compound	symmetry	case	method	mean radial displacement of the defect's first coordination shell (positive outward) [angstrom]	greatest distance moved by any host atom [angstrom]
MgRuSn4	I4/mcm	neutral Ru-on-Mg antisite, 24-atom cell	r2SCAN	-0.079	0.173
Zn3SSe2	P3m1, trigonal	point defect V_{Se}^{×} (site 2 of 2), 24-atom host supercell	PBE	-0.118	1.037
CuAu-ordered In0.5Ga0.5Sb	-	point defect V_{Sb}^{×}, 32-atom host supercell	PBE	-0.085	0.709
TiCrCo4	F-43m, cubic	point defect Ti_{Co}^{×}, 24-atom host supercell	PBE	0.019	0.099